Computed values

the reaction CO* → C* + O* on Rh(111) precovered with 4.0 CHC per nm², 1.01 nm² cell
functional: harmonic transition-state theory on r²SCAN+rVV10//rev-vdW-DF2
remark: the same calculation in rev-vdW-DF2 missed its lab check on clean surfaces' barriers; the surface itself rearranges; the barrier may be too high, as the path starts above the reactants' lowest state; the layer rearranges into a higher form than its reference, and a lower one may exist; the slab's lower magnetic state isn't used
log10 kf(200 °C) in s⁻¹: -26.3
log10 kf(300 °C) in s⁻¹: -19.6
log10 kf(400 °C) in s⁻¹: -14.8

reaction acac* + HI* → Hacac* + I* on Ir(111), Hacac: acetylacetone (enol), acac: acetylacetonate
functional: harmonic transition-state theory on rev-vdW-DF2
remark: this method missed its lab check on barriers; the path may rise further; only an estimate, as no saddle converged
log₁₀(k1/s⁻¹), forward step, per site with θ = 1 for each adsorbed reactant, T = 200 °C: 5.9
log₁₀(k1/s⁻¹), forward step, per site with θ = 1 for each adsorbed reactant, T = 300 °C: 7.1
log₁₀(k1/s⁻¹), forward step, per site with θ = 1 for each adsorbed reactant, T = 400 °C: 7.9
log₁₀(k_−1/s⁻¹), reverse step, per site with θ = 1 for each reacting adsorbate, T = 300 °C: -5.5